DFT results

cubic Co (No. 225), foreign Si atom on the (111) crystal face, surface: vicinal (332) (unreconstructed), step: B (close-packed, triangular microfacet), terrace width: 11.3 Å, line density: 1 Si/7.3 Å of step, site: substitutional Si_Co in the step edge | r²SCAN+rVV10 on rescaled PBEsol geometries | atomic magnetic moment of silicon 0.1 μ_B